At the DFT-r2SCAN level, Si at the Σ3 (110) twist grain boundary in bcc Mo (one solute atom per 0.84 nm²) (remark: not checked against measurements) shows a surface segregation energy from a substitutional site in bulk Mo, solute at its most stable site on either fracture surface (negative if bound) of -1.15 eV.